- amorphous In-Ga-Zn oxide (In:Ga:Zn = 2:2:1), O atom (bonded to 3 In and 1 Ga; 3.75 Å from the defect) at interstitial H (charge +1; as a hydroxyl; nearest metals Ga at 2.4 Å, Zn at 2.6 Å, In at 2.7 Å, Ga at 2.8 Å and In at 2.9 Å): HSE06 on r2SCAN geometries (remark: such values missed their lab check; a learned potential made the glass) quadrupole coupling C_Q of ¹⁷O -2.10 MHz
- amorphous oxide with a metal composition of In:Ga:Zn = 1:1:4, O atom (bonded to 1 In, 1 Ga and 2 Zn at 1.84 to 2.41 Å), no defects, quench #3: r²SCAN (remark: such values missed their lab check; a learned potential made the glass) quadrupole coupling C_Q of ¹⁷O 1.51 MHz, field-gradient asymmetry η 0.42
- cubic AsIn4P3 [P-43m, no. 215], Mo_{i}, ordered alloy, under the most favorable growth conditions for the defect, Δμ_Mo = -0.74 eV relative to the elemental phase: r2SCAN+rVV10 with HSE06 band edges (remark: a lower state may be missing; the defect may not keep this charge in a larger cell; an unsure finite-size correction; not checked against measurements) formation energy with Fermi level at valence band top (charge +5) 3.41 eV
- ZrO2, polar orthorhombic phase (Pca21), (001)-oriented layer strained biaxially by +1%, whole-crystal polarization flip where former spacer layers turn polar and former polar layers turn into spacers: HSE06 on r2SCAN+rVV10 geometries (remark: not checked against measurements) switching barrier 41.9 meV per formula unit
- tBuOH adsorbed on Ir(111), with a quarter layer of O in fcc hollows (2×2), coverage 0.98 per nm², intact: r2SCAN+rVV10 shortest bond from adsorbate O to surface Ir 2.22 Å, shortest hydrogen bond (O-H···O, from the adsorbate's H to the acceptor) 2.03 Å, largest change in C-O bond length on adsorption 0.047 Å, largest change in C-C bond length on adsorption -0.014 Å, largest change in O-H bond length on adsorption 0.010 Å
- gas-phase DI process e⁻ + Ir(C2H4)(CO) → 2e⁻ + Ir(CO)⁺ + C2H4: CCSD(T)//ωB97X-D3(BJ) (remark: not checked against measurements) thermochemical threshold energy at 0 K 10.26 eV
- the reaction Ta(NH)F5* → Ta(NH)F4* + F* on N-terminated ε-TaN(10-11): harmonic transition-state theory on r2SCAN+rVV10//rev-vdW-DF2 (remark: the same calculation in rev-vdW-DF2 missed its lab check on barriers; the barrier may be far too high, as the path may not begin at the reactant's lowest pose) log10 of the forward rate constant in s⁻¹ (200 °C) 6.9, log10 of the forward rate constant in s⁻¹ (300 °C) 7.9, log10 of the forward rate constant in s⁻¹ (400 °C) 8.7, log10 of the backward rate constant in s⁻¹ (300 °C, per site at unit coverages) -2.6
- a-InGaZnO4 (cooling rate 3 K/ps), Zn atom (bonded to 4 O; 2.50 Å from the defect) at interstitial H (charge -1; as a hydroxyl; nearest metals Zn at 2.5 Å, Ga at 2.7 Å, Ga at 2.8 Å, Zn at 2.8 Å and In at 2.9 Å): LAK on r2SCAN geometries (remark: such values missed their lab check; a learned potential made the glass; metals trap two of the electrons, and in HSE06 such forms are almost never as stable as charge +1) quadrupole coupling C_Q of ⁶⁷Zn 28.4 MHz
- As_Ti in Ti(0001) (site depth 2.2 Å): rev-vdW-DF2 (remark: this method missed its lab check on pure metals; magnetic, but relaxed without spin) substitution energy (As taken from gaseous AsH3 minus 3/2 H2, Ti returned to solid Ti) -2.37 eV, segregation energy (from the like site 4.5 Å deep, negative if this site is favored) 0.35 eV
- the sublimation 2 ZnCl2(s) → Zn2Cl4(g), framework structure, space group Pna21, 4 formula units per primitive cell: rev-vdW-DF2 (remark: this method missed its lab check on differences between like compounds; probably too high, as the crystal has no thermal expansion or disorder) sublimation entropy at 298 K and 1 bar 216 J/(mol K)
- 4H-SiC(0001) with a monolayer of H (one on each outermost Si atom), etch step (*C)3SiH + HCl(g) → (*C)3SiCl + H2(g) (HCl replacing H), lateral cell size: 0.98 nm²: RPBE//r2SCAN+rVV10 (remark: not checked against measurements; on the hexagonally stacked one of this polytype's two terraces) adsorption energy before reaction (negative if bound) 0.03 eV, reaction energy (from the separated reactants to the separated products) -0.61 eV, reaction energy (from the separated reactants to the adsorbed products, before desorption) -0.61 eV, desorption energy of the gaseous product 0.00 eV
- Zr-doped SrTiO3 perovskite (7 Zr replacing Ti per 8 f.u.), single quasirandom supercell, lattice fixed at its zero-stress parameters, P-1 phase, a ≤ b ≤ c in pseudocubic notation, single-domain state at 0 K: LDA (remark: not checked against measurements; omits the quantum motion that keeps real SrTiO3 non-polar) permittivity between fields of ±1 MV/cm (along b) 53.5, polarization induced by 1 MV/cm (along b) 4.65 μC/cm², energy density stored at 1 MV/cm (along b) 2.25 J/cm³
- gaseous ZrCl(OH)2, name: chlorodihydroxozirconium: ωB97M-V//ωB97X-D3(BJ) Zr 4d share of the orbital emptied by vertical ionization 66 %, Zr 5s share of the orbital emptied by vertical ionization 30 %, root-mean-square radius of the orbital emptied by vertical ionization 1.6 Å
- disordered RuO2 layer on Ru(0001), with 3.8 OH per nm² (a model of ruthenium's native oxide), MoF6 adsorbed, 1.57 nm² cell: transition-state theory on rev-vdW-DF2//r2SCAN+rVV10 (remark: not checked against measurements; a structure isn't fully relaxed; its electronic state is in doubt; one patch of a glass that a learned potential made; the reference surface relaxed to a lower form) Arrhenius activation energy of molecular desorption (250 °C) 1.06 eV, log10 of the rate constant of molecular desorption in s⁻¹ (150 °C) 4.6, log10 of the rate constant of molecular desorption in s⁻¹ (250 °C) 7.0, log10 of the rate constant of molecular desorption in s⁻¹ (350 °C) 8.7, log10 of the rate constant of molecular desorption in s⁻¹ (450 °C) 9.8
- the gas-phase dissociative electron attachment e⁻ + PH2Br → PH2⁻ + Br: PBE0-D3(BJ)//ωB97X-D3(BJ) (remark: not checked against measurements) thermochemical threshold energy at 0 K 1.60 eV
- clean W(110), reaction Mo(NtBu)2(NMe2)2 → Mo(NtBu)2(NMe2)* + NMe2* (Mo(NtBu)2(NMe2)2 = bis(tert-butylimido)bis(dimethylamido)molybdenum) at a full inhibitor layer of acetylacetone (enol) (bound by Hacac → C5H7O2* + ½ H2; 2.7 per nm²), surface cell area 1.48 nm², p = 10 Pa: transition-state theory on optB88-vdW//r2SCAN+rVV10 (remark: not checked against measurements; from a constrained structure, not a true saddle; with estimated vibrations) log10 of the rate constant of the reaction from the adsorbed state in s⁻¹ (250 °C) -29.3